{"formula": "Nb_Mg-doped MgZnO2 (Pmc2_1, 3.12% of Mg sites, 6.6×10^20 cm^-3)", "case": "neutral dopants arranged periodically in an ordered alloy, fixed undoped r2SCAN cell, without spin-orbit interaction", "xc": "LAK on r²SCAN geometries", "remark": "not checked against measurements", "E_F − E_CBM of the pure host at equal electron concentration with a homogeneous compensating background charge [eV]": 0.741}
{"formula": "GaP (F-43m) with Si on 3.12% of the Ga sites (7.7×10²⁰ cm⁻³)", "case": "periodic array of neutral dopants, at the undoped r2SCAN lattice, no spin-orbit coupling", "xc": "LAK on r²SCAN geometries", "remark": "not checked against measurements; the sampled k-points may miss some valleys", "E_F − E_CBM of the pure host at equal electron concentration with a homogeneous compensating background charge [eV]": 0.211}
{"formula": "P-3m1 HfS2 doped with 6.2×10^20 cm^-3 Br on S sites (2.08% substitution)", "case": "layered bulk crystal, periodic neutral dopants, pristine r2SCAN+rVV10 cell, no SOC", "xc": "TASK on r²SCAN+rVV10 geometries", "remark": "not checked against measurements", "E_F − E_CBM of the pure host at equal electron concentration with a homogeneous compensating background charge [eV]": 0.113}
{"formula": "heavily C-doped InN (P6₃mc) at a doping level of 4.5×10²⁰ cm⁻³ (1.39% of In replaced)", "case": "neutral dopants repeated periodically, r2SCAN lattice constants of the undoped host, site symmetry m (C_s), SOC neglected", "xc": "LAK on r²SCAN geometries", "remark": "not checked against measurements", "Fermi level relative to the conduction band minimum in the rigid-band model of the undoped host with the same number of electrons [eV]": 1.178, "D(E_F) for rigid bands of the pure host at matched electron density [per eV per cm³]": 1e+21}
{"formula": "Te-doped AlP (F-43m, 6.25% of P sites substituted, 1.5×10²¹ cm⁻³)", "case": "non-SOC calculation, ordered array of neutral impurities, host at its undoped r2SCAN lattice constants", "xc": "r2SCAN", "remark": "not checked against measurements", "Fermi level relative to the conduction band minimum [eV]": 0.476}
{"formula": "2H-WSe2:Br (P63/mmc, [Br] = 6.7×10²⁰ cm⁻³, 2.08% of Se sites)", "case": "layered bulk crystal, periodic neutral dopants, pristine r2SCAN+rVV10 cell, no SOC", "xc": "LAK on r²SCAN+rVV10 geometries", "remark": "not checked against measurements; the sampled k-points may miss some valleys", "E_F − E_CBM of the pure host at equal electron concentration with a homogeneous compensating background charge [eV]": 0.161}
{"formula": "MgZnO2:In (space group Pmc2₁) with In substituting 12.5% of Zn, [In_Zn] = 2.6×10²¹ cm⁻³", "case": "neutral dopants arranged periodically in an ordered alloy, fixed undoped r2SCAN cell, without spin-orbit interaction", "xc": "LAK on r²SCAN geometries", "remark": "not checked against measurements; the Fermi level is uncertain", "Fermi level relative to the conduction band minimum [eV]": 1.398}
{"formula": "CdTe (F-43m) with I replacing 1.56% of the Te atoms (2.3×10²⁰ cm⁻³)", "case": "ordered neutral dopants, r2SCAN+rVV10 lattice parameters of the pristine host, spin-orbit coupling neglected", "xc": "LAK on r²SCAN geometries", "remark": "not checked against measurements", "Fermi level relative to the conduction band minimum [eV]": 0.737}
{"formula": "anatase TiO2 (I41/amd) doped with H on 1.56% of the O sites (9.1×10²⁰ cm⁻³)", "case": "non-SOC calculation, ordered array of neutral impurities, host at its undoped r2SCAN lattice constants", "xc": "LAK on r²SCAN geometries", "remark": "not checked against measurements", "Fermi level relative to the conduction band minimum in the rigid-band model of the undoped host with the same number of electrons [eV]": 0.308, "D(E_F) for rigid bands of the pure host at matched electron density [per eV per cm³]": 5.4e+21}
{"formula": "MgZnO2 (Pmc21) with Si on 3.12% of the Mg sites (6.6×10²⁰ cm⁻³)", "case": "ordered alloy, periodic array of neutral dopants, at the undoped r2SCAN lattice, no spin-orbit coupling", "xc": "TASK on r²SCAN geometries", "remark": "not checked against measurements", "Fermi level relative to the conduction band minimum in the rigid-band model of the undoped host with the same number of electrons [eV]": 1.021, "D(E_F) for rigid bands of the pure host at matched electron density [per eV per cm³]": 2.3e+21}
{"formula": "heavily Lu-doped ZnO (P6₃mc) at a doping level of 5.9×10²⁰ cm⁻³ (1.39% of Zn replaced)", "case": "non-SOC calculation, ordered array of neutral impurities, host at its undoped r2SCAN lattice constants", "xc": "LAK on r²SCAN geometries", "remark": "not checked against measurements", "Fermi level relative to the conduction band minimum in the rigid-band model of the undoped host with the same number of electrons [eV]": 0.835, "D(E_F) for rigid bands of the pure host at matched electron density [per eV per cm³]": 1.4e+21}
{"formula": "Ge-doped BP (F-43m, 6.25% of B sites substituted, 2.7×10²¹ cm⁻³)", "case": "non-SOC calculation, ordered array of neutral impurities, host at its undoped r2SCAN lattice constants", "xc": "TASK on r²SCAN geometries", "remark": "not checked against measurements; the Fermi level is uncertain", "Fermi level relative to the conduction band minimum [eV]": 0.516}
{"formula": "Zn2SnO4 (P4122) doped to 1.5×10²¹ cm⁻³ with Si on the Zn sublattice (6.25% of sites)", "case": "neutral impurity under periodic boundary conditions, site surrounded by 4 O, site-symmetry group 2, cell held at the undoped r2SCAN lattice, without spin-orbit coupling", "xc": "HSE06 on r²SCAN geometries", "remark": "not checked against measurements; another form is close in energy, and other methods may prefer it", "Fermi level relative to the conduction band minimum in the rigid-band model of the undoped host with the same number of electrons [eV]": 1.938, "D(E_F) for rigid bands of the pure host at matched electron density [per eV per cm³]": 3.4e+21}
{"formula": "phosphorus-doped R3m InGaZnO4 with a dopant concentration of 1.4×10²¹ cm⁻³ (11.1% of the zinc sites)", "case": "crystal with separate Ga and Zn layers, neutral dopants in a periodic supercell, undoped r2SCAN lattice parameters, C_s site symmetry, without SOC", "xc": "HSE06 on r²SCAN geometries", "remark": "not checked against measurements; the host is distorted throughout the cell; another form is close in energy, and other methods may prefer it", "E_F − E_CBM of the pure host at equal electron concentration with a homogeneous compensating background charge [eV]": 1.374}
{"formula": "P63mc phase of GaN incorporating 1.2×10²¹ Zr atoms per cm³ in place of 2.78% of its Ga atoms", "case": "non-SOC calculation, ordered array of neutral impurities, host at its undoped r2SCAN lattice constants", "xc": "r2SCAN", "remark": "not checked against measurements", "Fermi level relative to the conduction band minimum [eV]": 1.296}
{"formula": "F-doped rutile GeO2 (P42/mnm) with 2.08% of the O sites substituted (1.5×10²¹ cm⁻³)", "case": "non-SOC calculation, ordered array of neutral impurities, host at its undoped r2SCAN lattice constants", "xc": "r2SCAN", "remark": "not checked against measurements", "Fermi level relative to the conduction band minimum in the rigid-band model of the undoped host with the same number of electrons [eV]": 1.286, "D(E_F) for rigid bands of the pure host at matched electron density [per eV per cm³]": 2.3e+21}
{"formula": "α-Ga2O3 (R-3c) with a 2.08% Cl fraction on the O sublattice (1.3×10²¹ cm⁻³)", "case": "non-SOC calculation, ordered array of neutral impurities, host at its undoped r2SCAN lattice constants", "xc": "HSE06 on r²SCAN geometries", "remark": "not checked against measurements", "Fermi level relative to the conduction band minimum [eV]": 1.323}
{"formula": "silicon-doped GaAlAs2 (P-4m2) containing 3.4×10²⁰ cm⁻³ of substitutional Si_Ga (3.12% of that sublattice)", "case": "neutral dopants arranged periodically in an ordered alloy, fixed undoped r2SCAN cell, without spin-orbit interaction", "xc": "LAK on r²SCAN geometries", "remark": "not checked against measurements", "Fermi level relative to the conduction band minimum in the rigid-band model of the undoped host with the same number of electrons [eV]": 0.314, "D(E_F) for rigid bands of the pure host at matched electron density [per eV per cm³]": 3.6e+21}
{"formula": "heavily O-doped AlN (P6₃mc) at a doping level of 6.7×10²⁰ cm⁻³ (1.39% of N replaced)", "case": "non-SOC calculation, ordered array of neutral impurities, host at its undoped r2SCAN lattice constants", "xc": "LAK on r²SCAN geometries", "remark": "not checked against measurements", "Fermi level relative to the conduction band minimum in the rigid-band model of the undoped host with the same number of electrons [eV]": 0.723, "D(E_F) for rigid bands of the pure host at matched electron density [per eV per cm³]": 2.2e+21}
{"formula": "GaSb (F-43m) with Si replacing 1.56% of the Ga atoms (2.7×10²⁰ cm⁻³)", "case": "ordered neutral dopants, r2SCAN+rVV10 lattice parameters of the pristine host, spin-orbit coupling neglected", "xc": "r2SCAN", "remark": "not checked against measurements; the sampled k-points may miss some valleys", "E_F − E_CBM of the pure host at equal electron concentration with a homogeneous compensating background charge [eV]": 0.422}
{"formula": "R3m InGaZnO4 with Nb substituted for 4% of the Ga atoms (4.9×10²⁰ cm⁻³)", "case": "crystal with separate Ga and Zn layers, neutral dopants in a periodic supercell, undoped r2SCAN lattice parameters, C_s site symmetry, without SOC", "xc": "LAK on r²SCAN geometries", "remark": "not checked against measurements", "E_F − E_CBM of the pure host at equal electron concentration with a homogeneous compensating background charge [eV]": 1.109}
{"formula": "MgZnO2 (Pmc21) with F on 6.25% of the O sites (2.6×10²¹ cm⁻³)", "case": "ordered alloy, periodic array of neutral dopants, site beside 2 Mg and 2 Zn, at the undoped r2SCAN lattice, site symmetry m, no spin-orbit coupling", "xc": "r2SCAN", "remark": "not checked against measurements; another form is close in energy, and other methods may prefer it", "E_F − E_CBM of the pure host at equal electron concentration with a homogeneous compensating background charge [eV]": 1.576}
{"formula": "α-Ga2O3 (R-3c) with a 4.17% F fraction on the O sublattice (2.6×10²¹ cm⁻³)", "case": "non-SOC calculation, ordered array of neutral impurities, host at its undoped r2SCAN lattice constants", "xc": "r2SCAN", "remark": "not checked against measurements", "Fermi level relative to the conduction band minimum [eV]": 1.796}
{"formula": "GaAlAs2 (P-4m2) with Te on 3.12% of the As sites (6.8×10²⁰ cm⁻³)", "case": "ordered alloy, periodic array of neutral dopants, at the undoped r2SCAN lattice, no spin-orbit coupling", "xc": "LAK on r²SCAN geometries", "remark": "not checked against measurements", "Fermi level relative to the conduction band minimum in the rigid-band model of the undoped host with the same number of electrons [eV]": 0.391, "D(E_F) for rigid bands of the pure host at matched electron density [per eV per cm³]": 5.3e+21}
{"formula": "BAs (F-43m) with Te on 3.12% of the As sites (1.1×10²¹ cm⁻³)", "case": "periodic array of neutral dopants, at the undoped r2SCAN lattice, no spin-orbit coupling", "xc": "TASK on r²SCAN geometries", "remark": "not checked against measurements", "Fermi level relative to the conduction band minimum in the rigid-band model of the undoped host with the same number of electrons [eV]": 0.313, "D(E_F) for rigid bands of the pure host at matched electron density [per eV per cm³]": 6.2e+21}
{"formula": "InSb (F-43m) with Ge on 3.12% of the In sites (4.5×10²⁰ cm⁻³)", "case": "periodic array of neutral dopants, at the undoped r2SCAN+rVV10 lattice, no spin-orbit coupling", "xc": "HSE06 on r²SCAN geometries", "remark": "not checked against measurements; the sampled k-points may miss some valleys", "E_F − E_CBM of the pure host at equal electron concentration with a homogeneous compensating background charge [eV]": 0.973}
{"formula": "Zn2SnO4 (P4122) doped to 3.1×10²¹ cm⁻³ with In on the Zn sublattice (12.5% of sites)", "case": "neutral impurity under periodic boundary conditions, site surrounded by 4 O, site-symmetry group 2, cell held at the undoped r2SCAN lattice, without spin-orbit coupling", "xc": "TASK on r²SCAN geometries", "remark": "not checked against measurements; another form is close in energy, and other methods may prefer it", "E_F − E_CBM of the pure host at equal electron concentration with a homogeneous compensating background charge [eV]": 1.843}
{"formula": "arsenic-doped Si3Ge (P-4m2) containing 1.9×10²⁰ cm⁻³ of substitutional As_Si (0.521% of that sublattice)", "case": "long-range-ordered alloy, q = 0 dopant with periodic images, nearest neighbors 2 Si and 2 Ge, r2SCAN lattice of the undoped host, site point group mm2, no SOC", "xc": "LAK on r²SCAN geometries", "remark": "not checked against measurements; another form is close in energy, and other methods may prefer it; the sampled k-points may miss some valleys", "E_F − E_CBM of the pure host at equal electron concentration with a homogeneous compensating background charge [eV]": 0.200}
{"formula": "heavily Ta-doped ZnO (P6₃mc) at a doping level of 5.9×10²⁰ cm⁻³ (1.39% of Zn replaced)", "case": "ordered neutral dopants, r2SCAN lattice parameters of the pristine host, site symmetry 3m, spin-orbit coupling neglected", "xc": "LAK on r²SCAN geometries", "remark": "not checked against measurements; another form is close in energy, and other methods may prefer it", "Fermi level relative to the conduction band minimum in the rigid-band model of the undoped host with the same number of electrons [eV]": 0.835, "D(E_F) for rigid bands of the pure host at matched electron density [per eV per cm³]": 1.4e+21}
{"formula": "Zn2SnO4 (P4122) with H on 3.12% of the O sites (1.5×10²¹ cm⁻³)", "case": "periodic array of neutral dopants, site beside 3 Zn and 1 Sn, at the undoped r2SCAN lattice, site symmetry 1, no spin-orbit coupling", "xc": "r2SCAN", "remark": "not checked against measurements; the Fermi level is uncertain", "Fermi level relative to the conduction band minimum [eV]": 1.068}
{"formula": "InAlP2 (P-4m2) with Te on 3.12% of the P sites (6.8×10²⁰ cm⁻³)", "case": "ordered alloy, periodic array of neutral dopants, at the undoped r2SCAN lattice, no spin-orbit coupling", "xc": "TASK on r²SCAN geometries", "remark": "not checked against measurements", "Fermi level relative to the conduction band minimum in the rigid-band model of the undoped host with the same number of electrons [eV]": 0.159, "D(E_F) for rigid bands of the pure host at matched electron density [per eV per cm³]": 4.7e+21}
{"formula": "anatase TiO2 (I41/amd) with Cl on 3.12% of the O sites (1.8×10²¹ cm⁻³)", "case": "periodic array of neutral dopants, at the undoped r2SCAN lattice, site symmetry m, no spin-orbit coupling", "xc": "HSE06 on r²SCAN geometries", "remark": "not checked against measurements", "E_F − E_CBM of the pure host at equal electron concentration with a homogeneous compensating background charge [eV]": 0.540}